DFT results

elementary step CH3CH2C(C)O* + O* → CH3CHC(C)O* + OH* on Ru(10-15) by r²SCAN+rVV10//rev-vdW-DF2 (remark: the same calculation in rev-vdW-DF2 missed its lab check) -> activation barrier from the separately adsorbed reactants 1.49 eV